Simulation summary

Crystal & Space group & Case & Method & Remark & Result \\
\hline
InGaP2 & P3m1 & - & PBEsol & - & elastic stiffness c33 159.1 GPa; elastic stiffness c44 32.52 GPa; VRH Poisson's ratio 0.271; hardness (Vickers, empirical estimate) 5.945 GPa; longitudinal sound speed in the polycrystalline material 5.274 km s⁻¹; aggregate shear-wave velocity V_S 2.954 km s⁻¹ \\
In3GaS6 & R3, No. 146 & +3% isotropic strain within the (0001) plane & PBEsol+D3(BJ) & - & computed energy gap 0.00 eV \\
LaBiSc2O6 & P-3m1 & - & SevenNet-0 (machine-learned potential) & without LO-TO splitting & top zone-centre optical mode 680 1/cm \\
Pt4GeSi3 & R3m & - & PBEsol & - & crystallographic density D_x 12.96 g/cc; average nearest-neighbor distance 2.492 Å; length of lattice vector a 6.957 Å; unit cell dimension c 8.594 Å; average distance from the Pt site to its 13 nearest neighbors 2.938 Å \\
HfPtSSe3 & - & 2D sheet, under an in-plane biaxial strain of +1% & PBEsol & - & ΔE vs. the undeformed cell 1.845 meV/atom; mean normal membrane stress (tension positive) 0.841 N/m \\
bismuth arsenide & F-43m, No. 216 & - & revPBE & - & E_f 0.17 eV per atom \\
RuOCl2 & - & 2D sheet, under an in-plane biaxial strain of -1% & PBE & - & computed energy gap 0.00 eV \\
CsKO & F-43m, No. 216 & - & WC & - & orientationally averaged effective hole mass (harmonic average) 2.107 m0 \\